Relaxed structures from a DFT study of a regular In-O bond near the interface of Al2O3 on In-terminated InP(001)

They can include metastable forms and reference structures, such as a clean host or a free molecule. Learned potentials proposed many of the starting structures, and made any amorphous part.

A reaction's end (Al58H4In56O98P48), relaxed in r2SCAN:
264
Lattice="11.8136 0 0 0 11.8136 0 0.3338 0.4991 31.6408" pbc="T T T"
In 6.471 5.725 0.014
In 0.522 0.134 0.094
O 7.904 10.856 0.125
In 8.998 3.059 0.157
In 2.775 3.314 0.229
In 11.515 6.31 0.179
In 6.077 0.051 0.439
In 8.943 9.242 0.926
In 2.956 9.092 1.021
P 4.534 4.767 1.54
P 7.424 1.791 1.704
P 10.3 4.656 1.697
P 1.563 1.726 1.829
P 1.371 7.415 1.849
P 7.33 7.497 1.766
P 10.664 10.793 1.867
P 4.566 10.652 2.048
In 5.912 3.297 3.14
In 8.985 0.328 3.199
In 11.841 3.213 3.184
In 3.085 6.082 3.214
In 8.865 6.107 3.252
In 0.069 9.124 3.317
In 2.994 0.349 3.394
In 5.998 9.002 3.367
P 4.565 1.801 4.737
P 10.389 1.793 4.741
P 1.567 4.635 4.677
P 7.398 4.658 4.735
P 10.38 7.597 4.706
P 7.53 10.584 4.667
P 4.442 7.596 4.773
P 1.573 10.575 4.791
In 6.035 0.245 6.149
In 0.101 6.143 6.149
In 11.865 0.271 6.187
In 3.029 3.21 6.209
In 8.908 3.224 6.219
In 5.967 6.148 6.226
In 8.953 9.11 6.192
In 3.033 9.116 6.264
P 1.553 1.728 7.666
P 7.469 1.708 7.678
P 4.492 4.678 7.693
P 10.426 4.695 7.651
P 1.54 7.617 7.672
P 7.455 7.653 7.663
P 4.549 10.612 7.657
P 10.412 10.591 7.668
In 3.052 0.26 9.127
In 5.986 3.193 9.134
In 11.891 3.213 9.137
In 8.957 6.181 9.119
In 11.883 9.108 9.133
In 8.951 0.248 9.162
In 3.022 6.159 9.154
In 5.995 9.133 9.154
P 4.508 1.74 10.617
P 10.439 1.728 10.623
P 1.534 4.702 10.626
P 7.479 4.688 10.567
P 4.512 7.636 10.605
P 10.432 7.626 10.62
P 1.557 10.596 10.575
P 7.473 10.592 10.639
In 2.988 9.092 12.043
In 11.931 0.249 12.097
In 6.014 0.297 12.096
In 3.025 3.228 12.071
In 8.965 3.247 12.059
In 6.013 6.156 12.055
In 11.888 6.161 12.141
In 8.956 9.097 12.089
P 4.499 10.555 13.45
P 7.504 1.806 13.537
P 4.502 4.718 13.53
P 7.539 7.547 13.545
P 10.444 10.569 13.537
P 1.558 1.782 13.567
P 10.428 4.661 13.617
P 1.538 7.669 13.61
In 6.093 9.161 14.867
In 3.068 12.044 14.904
In 8.965 0.258 14.979
In 6.003 3.279 14.994
In 3.025 6.155 15.031
In 11.875 3.183 15.133
In 8.98 6.118 15.139
In 11.781 9.056 15.107
P 7.27 10.822 16.287
P 4.602 1.665 16.362
P 4.644 7.621 16.401
P 1.442 10.747 16.379
P 10.435 1.653 16.613
P 7.464 4.631 16.626
P 1.506 4.781 16.561
P 10.44 7.532 16.742
In 2.947 9.072 17.448
In 8.699 9.216 17.47
In 2.968 3.046 17.625
In 6.293 6.442 17.966
In 9.043 3.179 18.122
In 0.331 0.444 18.167
In 0.297 6.166 18.435
O 1.477 7.878 18.373
In 5.837 1.319 18.594
O 7.241 8.134 18.608
H 6.383 11.465 18.659
O 1.491 2.066 18.777
H 9.921 4.379 19.038
O 7.871 1.809 19.179
O 4.502 3.182 19.154
O 2.605 10.092 19.321
O 8.586 10.219 19.386
H 5.803 10.788 19.433
O 3.412 5.865 19.669
Al 1.266 8.926 19.751
O 4.113 0.656 19.9
O 0.681 4.609 19.91
Al 4.637 4.712 20.011
O 6.094 5.738 19.984
Al 7.177 9.216 19.996
O 11.393 9.332 20.029
O 5.495 10.033 20.094
O 11.515 11.786 20.092
Al 1.064 2.926 20.24
Al 10.073 10.643 20.327
Al 3.806 10.815 20.397
O 11.646 6.933 20.629
Al 4.218 2.146 20.919
Al 7.962 1.437 20.953
O 11.357 2.468 21.019
O 6.17 2.087 21.117
Al 3.066 6.727 21.112
O 2.224 8.243 21.1
O 9.499 0.445 21.329
O 2.523 2.914 21.267
Al 0.384 5.492 21.397
O 7.16 8.141 21.422
Al 10.907 8.324 21.52
O 4.7 3.933 21.617
Al 6.166 6.646 21.555
O 9.508 9.536 21.626
O 8.477 3.059 21.745
Al 11.343 0.783 21.795
O 3.07 10.587 22.035
Al 6.643 3.617 22.149
O 2.057 5.62 22.131
O 4.499 6.86 22.138
O 7.282 11.92 22.125
Al 10.211 3.248 22.172
O 10.874 4.879 22.418
O 4.204 1.088 22.472
O 1.194 0.886 22.581
Al 2.981 4.065 22.631
O 6.853 5.38 22.59
Al 2.097 9.17 22.628
O 9.825 7.372 22.669
Al 8.434 8.536 22.725
O 0.292 9.014 22.71
Al 5.911 0.976 22.838
Al 8.913 11.484 23.009
Al 2.755 12.029 23.113
O 10.806 11.436 23.198
O 10.922 2.29 23.478
O 6.434 2.602 23.574
Al 10.192 6.001 23.68
O 1.548 3.707 23.797
O 2.837 8.072 23.814
O 4.091 4.718 23.888
O 8.499 9.957 23.886
Al 0.971 2.019 23.988
Al 3.767 6.533 23.992
Al 11.725 10.205 23.995
O 7.562 7.674 24.059
O 8.774 1.082 24.16
Al 7.159 5.986 24.276
O 1.75 10.331 24.252
O 8.871 5.17 24.471
O 2.697 1.198 24.612
O 11.666 6.338 24.623
O 6.12 12.18 24.601
Al 7.27 1.694 24.813
Al 1.12 5.081 24.91
O 5.265 6.813 24.876
Al 10.219 1.623 25.127
Al 8.126 8.935 25.321
Al 2.361 8.963 25.274
O 11.999 1.4 25.441
Al 4.972 4.522 25.41
O 6.714 4.721 25.436
O 2.563 5.925 25.411
O 10.953 9.552 25.429
O 6.318 9.537 25.604
O 9.406 7.576 25.781
Al 8.449 4.107 25.923
Al 11.319 7.75 25.899
O 10.149 3.305 26.006
Al 3.637 1.37 26.104
Al 5.369 8.136 26.072
Al 6.041 11.209 26.087
O 4.555 2.936 26.152
O 7.766 2.469 26.255
O 1.203 8.301 26.4
O 3.693 8.728 26.382
O 9.677 0.448 26.509
O 0.996 4.252 26.486
O 4.524 11.784 26.759
O 8.547 9.711 26.92
Al 10.226 10.507 26.905
Al 0.714 0.955 27.022
O 4.462 5.299 27.03
Al 2.583 5.06 27.174
O 11.06 6.512 27.219
Al 11.362 3.569 27.273
Al 9.294 6.626 27.262
O 6.533 7.428 27.259
O 12.031 11.151 27.256
O 2.349 1.418 27.352
O 6.897 12.064 27.429
O 8.602 5.034 27.457
Al 8.382 1.271 27.615
Al 2.564 8.062 27.77
Al 4.783 3.619 27.917
O 11.501 1.973 28.07
O 1.893 6.403 28.13
Al 5.527 6.305 28.285
Al 7.629 8.845 28.277
O 3.045 3.772 28.403
O 10.78 9.412 28.433
O 4.862 2.044 28.637
Al 12.054 6.113 28.582
O 4.126 7.52 28.558
O 6.052 9.672 28.624
Al 5.359 12.133 28.556
O 6.125 4.607 28.669
O 8.816 7.463 28.682
O 8.521 2.664 28.776
O 11.636 4.412 28.849
Al 0.384 10.345 28.791
Al 7.855 4.245 28.931
O 1.976 9.501 28.873
Al 3.045 1.898 28.974
O 9.198 12.114 29.055
Al 10.65 1.2 29.449
O 3.665 11.924 29.362
Al 5.147 8.54 29.58
Al 9.989 8.391 29.697
O 11.446 7.102 29.823
O 8.446 9.532 29.784
O 6.109 7.087 29.934
O 11.785 11.69 29.919
Al 2.999 10.481 29.992
Al 8.033 11.202 30.017
O 6.43 12.007 30.035
O 1.721 2.137 30.172
Al 0.557 3.484 30.201
O 8.121 4.84 30.623
O 10.902 2.47 30.748
O 4.154 9.355 30.729
H 4.284 2.981 30.876
O 1.284 4.739 31.201
O 10.383 8.461 31.442
O 2.103 10.823 31.455

A reaction's end (Al58H4In56O98P48), relaxed in HSE06:
264
Lattice="11.8136 0 0 0 11.8136 0 0.3338 0.4991 31.6408" pbc="T T T"
In 6.433 5.712 0.013
In 0.516 0.132 0.073
O 7.873 10.82 0.104
In 8.983 3.063 0.153
In 2.749 3.318 0.235
In 11.489 6.315 0.174
In 6.074 0.029 0.433
In 8.921 9.225 0.906
In 2.937 9.093 0.985
P 4.518 4.747 1.566
P 7.419 1.773 1.704
P 10.29 4.652 1.7
P 1.542 1.714 1.824
P 1.359 7.421 1.846
P 7.317 7.481 1.775
P 10.639 10.775 1.862
P 4.55 10.636 2.042
In 5.903 3.27 3.148
In 8.97 0.308 3.208
In 11.823 3.201 3.187
In 3.062 6.079 3.22
In 8.85 6.094 3.259
In 0.046 9.115 3.319
In 2.977 0.333 3.386
In 5.978 8.991 3.368
P 4.538 1.784 4.745
P 10.37 1.78 4.749
P 1.542 4.63 4.687
P 7.381 4.644 4.742
P 10.361 7.588 4.718
P 7.5 10.576 4.686
P 4.422 7.588 4.782
P 1.55 10.567 4.793
In 6 0.234 6.17
In 11.844 0.259 6.195
In 3.005 3.199 6.216
In 8.884 3.209 6.227
In 0.073 6.132 6.167
In 5.944 6.132 6.229
In 8.927 9.096 6.201
In 3.003 9.104 6.267
P 1.526 1.716 7.679
P 7.436 1.707 7.697
P 4.468 4.668 7.705
P 10.394 4.683 7.671
P 1.512 7.611 7.693
P 7.428 7.635 7.675
P 4.509 10.595 7.679
P 10.388 10.579 7.68
In 11.86 3.196 9.149
In 8.922 6.165 9.14
In 3.008 0.242 9.15
In 8.918 0.235 9.166
In 5.957 3.193 9.163
In 2.998 6.148 9.167
In 5.96 9.108 9.161
In 11.853 9.1 9.157
P 4.476 1.72 10.632
P 10.401 1.712 10.637
P 1.504 4.689 10.633
P 7.443 4.692 10.617
P 4.489 7.616 10.633
P 10.391 7.621 10.643
P 1.513 10.586 10.624
P 7.436 10.576 10.64
In 11.862 0.233 12.139
In 5.981 0.271 12.104
In 2.985 3.206 12.075
In 8.932 3.223 12.08
In 5.983 6.16 12.122
In 11.857 6.151 12.142
In 2.971 9.077 12.069
In 8.901 9.085 12.105
P 4.479 4.659 13.548
P 4.465 10.558 13.487
P 1.499 1.783 13.58
P 7.462 1.779 13.557
P 10.393 4.656 13.619
P 1.513 7.646 13.617
P 7.487 7.595 13.632
P 10.343 10.563 13.59
In 3.028 0.267 14.916
In 8.922 0.305 15.047
In 5.949 3.211 15.047
In 2.995 6.1 15.02
In 5.991 9.174 14.972
In 11.751 9.048 15.094
In 11.84 3.206 15.155
In 8.946 6.085 15.155
P 4.644 1.535 16.439
P 4.588 7.559 16.409
P 1.394 10.736 16.362
P 7.299 10.793 16.461
P 10.405 1.663 16.633
P 7.427 4.594 16.63
P 1.545 4.71 16.585
P 10.475 7.464 16.717
H 4.301 10.923 17.232
In 2.88 9.027 17.417
H 4.801 10.369 17.366
In 8.798 9.121 17.536
In 3.027 2.958 17.658
In 6.296 6.439 17.961
In 8.848 3.004 18.147
In 0.309 0.442 18.164
O 1.434 7.91 18.39
In 6.062 0.422 18.48
In 0.405 6.144 18.46
O 7.262 8.121 18.584
O 1.49 2.033 18.772
O 7.795 1.43 19.154
O 4.414 3.301 19.16
H 9.616 4.082 19.259
O 2.673 10.089 19.291
O 8.618 10.218 19.357
O 4.3 0.665 19.74
O 3.356 5.967 19.675
Al 1.296 8.98 19.763
O 5.634 10.259 19.826
O 0.659 4.586 19.907
Al 7.121 9.291 19.922
Al 4.571 4.802 20.008
O 6.044 5.807 19.959
O 11.413 9.341 20.025
O 11.502 11.788 20.076
Al 1.09 2.909 20.239
Al 10.083 10.642 20.332
Al 3.959 10.819 20.3
O 11.666 6.922 20.626
Al 4.346 2.212 20.747
Al 7.946 1.416 20.97
O 11.38 2.457 21.011
O 6.222 2.16 21.117
Al 3.046 6.776 21.148
O 2.229 8.294 21.109
O 2.563 2.915 21.227
O 9.502 0.436 21.339
Al 0.392 5.481 21.397
O 7.126 8.212 21.378
Al 6.164 6.695 21.532
Al 10.931 8.323 21.51
O 4.719 3.989 21.592
O 9.531 9.529 21.609
O 8.504 3.05 21.701
Al 11.342 0.784 21.794
O 3.141 10.629 21.968
Al 10.227 3.241 22.143
Al 6.655 3.655 22.125
O 2.06 5.621 22.13
O 4.502 6.88 22.137
O 7.279 11.949 22.142
O 4.245 1.142 22.335
O 10.879 4.873 22.411
O 1.207 0.889 22.545
O 6.878 5.42 22.549
Al 3.019 4.056 22.594
O 9.822 7.372 22.641
Al 2.128 9.235 22.624
Al 8.43 8.552 22.681
O 0.309 9.027 22.69
Al 5.919 1.048 22.809
Al 8.922 11.5 23.011
Al 2.819 12.111 22.988
O 10.818 11.441 23.199
O 10.935 2.282 23.454
O 6.459 2.65 23.565
Al 10.195 6.009 23.659
O 1.569 3.702 23.768
O 2.857 8.083 23.783
O 4.102 4.729 23.871
O 8.502 9.965 23.857
Al 0.99 2.016 23.956
Al 3.78 6.542 23.974
O 7.562 7.692 24.026
Al 11.739 10.202 23.978
O 8.784 1.092 24.16
Al 7.175 6.001 24.248
O 1.757 10.311 24.227
O 2.748 1.204 24.538
O 8.876 5.183 24.455
O 6.105 0.415 24.585
O 11.67 6.34 24.603
Al 7.28 1.719 24.794
Al 1.135 5.085 24.869
O 5.271 6.826 24.868
Al 10.235 1.636 25.114
Al 2.366 8.951 25.245
Al 8.136 8.947 25.291
O 12.02 1.418 25.418
Al 4.982 4.549 25.393
O 6.724 4.747 25.416
O 2.57 5.934 25.384
O 10.963 9.556 25.416
O 6.325 9.561 25.594
O 9.408 7.581 25.757
Al 8.455 4.124 25.909
Al 11.325 7.755 25.877
O 10.157 3.317 25.988
Al 3.649 1.387 26.06
O 4.559 2.96 26.133
Al 5.375 8.155 26.055
Al 6.046 11.239 26.064
O 7.777 2.487 26.237
O 1.21 8.303 26.378
O 3.696 8.739 26.36
O 9.692 0.464 26.503
O 0.997 4.275 26.454
O 4.537 11.817 26.745
O 8.56 9.719 26.892
Al 10.236 10.516 26.886
Al 0.715 0.972 27.002
O 4.461 5.318 27.015
Al 2.58 5.079 27.143
Al 11.374 3.588 27.248
O 11.06 6.535 27.208
Al 9.296 6.642 27.241
O 12.03 11.172 27.245
O 2.356 1.43 27.307
O 6.53 7.45 27.252
O 8.606 5.05 27.445
O 6.902 12.084 27.415
Al 8.388 1.291 27.598
Al 2.568 8.08 27.745
Al 4.774 3.64 27.893
O 11.51 1.994 28.052
O 1.898 6.421 28.109
Al 5.522 6.322 28.268
Al 7.64 8.86 28.252
O 3.035 3.786 28.367
O 10.791 9.427 28.422
O 4.128 7.543 28.537
Al 5.359 12.173 28.536
O 4.853 2.075 28.631
O 6.122 4.624 28.644
Al 12.06 6.132 28.565
O 6.077 9.678 28.637
O 8.82 7.476 28.662
O 8.523 2.684 28.753
O 11.652 4.428 28.825
O 1.977 9.524 28.849
Al 0.387 10.367 28.775
Al 3.036 1.919 28.936
Al 7.848 4.258 28.915
O 9.188 12.141 29.052
O 3.665 11.943 29.331
Al 10.645 1.223 29.426
Al 5.152 8.548 29.566
Al 9.993 8.403 29.675
O 11.459 7.109 29.819
O 8.465 9.549 29.752
O 6.081 7.08 29.942
O 11.777 11.71 29.907
Al 3.006 10.5 29.961
Al 8.017 11.209 29.987
O 6.422 12.034 30.026
O 1.715 2.143 30.144
Al 0.553 3.49 30.18
O 8.09 4.828 30.629
O 10.886 2.494 30.726
O 4.149 9.367 30.707
H 4.259 3.034 30.858
O 1.27 4.728 31.206
O 10.356 8.446 31.428
O 2.108 10.839 31.425

A reaction's end (Al58H4In56O98P48), relaxed in HSE06:
264
Lattice="11.8136 0 0 0 11.8136 0 0.3338 0.4991 31.6408" pbc="T T T"
In 6.436 5.713 0.016
In 0.512 0.12 0.083
O 7.879 10.819 0.109
In 8.983 3.061 0.158
In 2.749 3.32 0.242
In 11.483 6.322 0.181
In 6.077 0.027 0.437
In 8.927 9.227 0.92
In 2.94 9.091 0.996
P 4.517 4.755 1.56
P 7.415 1.776 1.702
P 10.288 4.655 1.699
P 1.538 1.716 1.823
P 1.356 7.424 1.847
P 7.315 7.486 1.772
P 10.639 10.783 1.867
P 4.549 10.642 2.042
In 5.902 3.281 3.143
In 8.97 0.32 3.208
In 11.826 3.209 3.187
In 3.063 6.085 3.218
In 8.85 6.102 3.257
In 0.05 9.124 3.32
In 2.978 0.343 3.384
In 5.98 8.999 3.367
P 4.537 1.799 4.735
P 10.368 1.794 4.744
P 1.543 4.641 4.681
P 7.378 4.656 4.733
P 10.358 7.602 4.708
P 7.5 10.589 4.678
P 4.421 7.6 4.775
P 1.55 10.581 4.788
In 6.003 0.254 6.159
In 11.844 0.274 6.189
In 3.008 3.214 6.208
In 8.885 3.228 6.22
In 5.947 6.148 6.223
In 0.075 6.152 6.154
In 8.929 9.114 6.194
In 3.005 9.121 6.26
P 1.528 1.735 7.666
P 7.433 1.73 7.684
P 4.469 4.686 7.693
P 10.395 4.708 7.651
P 1.507 7.635 7.678
P 7.43 7.657 7.662
P 4.511 10.62 7.66
P 10.385 10.6 7.671
In 3.012 0.264 9.136
In 11.863 3.225 9.126
In 2.998 6.173 9.145
In 8.931 6.194 9.126
In 5.965 9.14 9.143
In 11.85 9.123 9.15
In 8.917 0.263 9.153
In 5.959 3.216 9.155
P 4.476 1.742 10.619
P 10.398 1.753 10.608
P 1.504 4.719 10.607
P 7.452 4.722 10.593
P 10.389 7.648 10.637
P 4.485 7.65 10.598
P 1.512 10.617 10.604
P 7.436 10.606 10.623
In 2.986 3.241 12.049
In 2.964 9.098 12.043
In 5.981 0.294 12.093
In 11.859 0.28 12.104
In 8.941 3.263 12.065
In 5.999 6.215 12.078
In 11.867 6.176 12.129
In 8.902 9.126 12.099
P 7.475 1.807 13.532
P 4.495 4.71 13.485
P 4.458 10.574 13.462
P 1.481 1.84 13.554
P 10.385 4.706 13.614
P 7.468 7.646 13.608
P 1.511 7.677 13.596
P 10.368 10.608 13.556
In 2.98 0.266 14.853
In 8.936 0.324 15.017
In 5.993 3.307 14.977
In 3.04 6.159 14.968
In 5.947 9.18 14.986
In 11.782 3.215 15.148
In 8.989 6.211 15.146
In 11.732 9.065 15.086
P 4.614 1.609 16.281
P 1.39 10.768 16.333
P 4.543 7.583 16.426
P 7.288 10.823 16.419
P 1.622 4.692 16.507
P 7.477 4.626 16.589
P 10.401 1.663 16.651
P 10.515 7.534 16.715
In 8.788 9.141 17.472
In 3.109 9.387 17.484
In 3.012 2.907 17.61
H 4.637 10.478 17.762
In 6.285 6.434 17.889
In 8.83 3.006 18.14
In 0.328 0.408 18.165
In 5.965 0.555 18.181
O 1.619 8.018 18.358
In 1.212 6.045 18.592
O 7.267 8.1 18.558
O 1.513 2 18.788
H 5.272 9.847 19.003
O 7.703 1.426 19.095
O 4.357 3.282 19.155
H 9.53 4.023 19.338
O 8.585 10.188 19.362
O 2.499 10.291 19.415
O 3.19 5.928 19.715
O 4.447 0.592 19.777
Al 1.282 8.996 19.762
O 5.917 5.846 19.912
O 0.699 4.531 19.971
Al 4.497 4.787 20.003
Al 7.231 9.153 19.965
O 11.38 9.294 20.004
O 5.478 9.861 19.969
O 11.482 11.751 20.072
Al 1.103 2.847 20.27
Al 10.068 10.596 20.321
Al 3.846 10.857 20.399
O 11.862 6.949 20.725
Al 4.369 2.193 20.752
Al 7.9 1.371 20.913
O 11.379 2.41 21.024
O 6.215 2.168 21.127
O 2.3 8.356 21.107
Al 3.003 6.793 21.227
O 9.467 0.399 21.317
O 2.571 2.855 21.258
Al 0.4 5.445 21.442
O 7.169 8.112 21.403
Al 6.137 6.642 21.522
Al 10.964 8.291 21.512
O 4.689 3.992 21.58
O 9.516 9.476 21.596
O 8.492 3.003 21.696
Al 11.326 0.732 21.777
Al 10.213 3.2 22.139
Al 6.693 3.619 22.137
O 4.491 6.84 22.142
O 3.159 10.638 22.068
O 7.24 11.909 22.112
O 2.073 5.595 22.195
O 4.24 1.135 22.342
O 10.859 4.836 22.406
O 6.876 5.385 22.538
O 1.188 0.859 22.566
Al 3.025 4.016 22.615
O 9.852 7.338 22.646
Al 8.458 8.5 22.703
O 0.313 9.047 22.685
Al 2.124 9.238 22.654
Al 5.913 1.026 22.82
Al 8.896 11.476 22.996
Al 2.813 12.13 23.032
O 10.793 11.416 23.185
O 10.91 2.272 23.475
O 6.455 2.624 23.577
Al 10.193 5.969 23.665
O 1.552 3.675 23.776
O 2.839 8.052 23.791
O 4.103 4.688 23.894
O 8.495 9.935 23.851
Al 0.945 2.002 23.962
Al 3.759 6.501 24.002
O 7.572 7.658 24.039
Al 11.727 10.196 23.99
O 8.764 1.057 24.157
Al 7.161 5.974 24.249
O 1.738 10.284 24.269
O 8.865 5.154 24.453
O 2.738 1.206 24.565
O 11.662 6.306 24.613
O 6.095 12.2 24.587
Al 7.27 1.689 24.808
Al 1.127 5.055 24.881
O 5.266 6.806 24.861
Al 10.211 1.612 25.124
Al 2.349 8.917 25.262
Al 8.127 8.926 25.297
O 11.999 1.379 25.423
Al 4.982 4.507 25.411
O 6.718 4.722 25.421
O 2.561 5.907 25.395
O 10.948 9.536 25.42
O 6.314 9.536 25.59
O 9.403 7.561 25.769
Al 8.45 4.103 25.916
Al 11.311 7.73 25.888
O 10.15 3.298 25.999
Al 3.641 1.365 26.085
Al 5.365 8.13 26.055
Al 6.035 11.211 26.071
O 7.775 2.465 26.24
O 4.563 2.926 26.154
O 1.194 8.272 26.394
O 3.683 8.702 26.368
O 9.675 0.442 26.507
O 0.993 4.245 26.465
O 4.526 11.787 26.752
O 8.544 9.7 26.895
Al 10.223 10.495 26.893
Al 0.703 0.948 27.009
O 4.453 5.291 27.021
Al 2.572 5.052 27.159
O 11.049 6.505 27.217
O 2.342 1.406 27.322
Al 11.366 3.567 27.26
Al 9.286 6.622 27.253
O 6.516 7.428 27.254
O 12.017 11.148 27.252
O 6.891 12.065 27.415
O 8.592 5.031 27.451
Al 8.377 1.272 27.608
Al 2.555 8.051 27.76
Al 4.767 3.615 27.914
O 11.497 1.97 28.056
O 1.886 6.393 28.121
Al 5.512 6.303 28.277
Al 7.621 8.844 28.256
O 3.028 3.761 28.379
O 10.775 9.409 28.425
Al 5.351 12.141 28.545
O 4.844 2.045 28.642
Al 12.047 6.109 28.578
O 4.113 7.515 28.552
O 6.052 9.663 28.623
O 6.11 4.606 28.658
O 8.805 7.46 28.668
O 8.5 2.666 28.76
O 11.643 4.405 28.835
Al 0.373 10.345 28.784
Al 7.837 4.242 28.925
O 1.963 9.499 28.859
Al 3.027 1.891 28.952
O 9.184 12.125 29.056
O 3.655 11.916 29.337
Al 10.643 1.202 29.437
Al 5.139 8.533 29.568
Al 9.975 8.391 29.68
O 11.439 7.092 29.824
O 8.443 9.534 29.753
O 6.082 7.074 29.939
O 11.77 11.688 29.914
Al 2.992 10.477 29.969
Al 8.016 11.196 29.997
O 6.418 12.009 30.03
O 1.703 2.12 30.151
Al 0.55 3.473 30.192
O 8.088 4.823 30.63
O 10.879 2.478 30.732
O 4.139 9.349 30.712
H 4.248 3.027 30.859
O 1.269 4.717 31.205
O 10.355 8.454 31.427
O 2.1 10.824 31.433
